Calculated properties

* SrSc2ThO6 (Pmc21), temperature: 2400: PET-MAD mean linear thermal expansion from 300 K to 2400 K in dynamics under a universal potential 13.0 10⁻⁶/K
* Th2PaO6 (P-3m1), temperature: 2400: PET-OMat mean linear thermal expansion from 300 K to 2400 K in dynamics under a universal potential 16.9 10⁻⁶/K, largest less least expansion among the cell's axes, from 300 K to 2400 K, in dynamics under a universal potential 1.0 10⁻⁶/K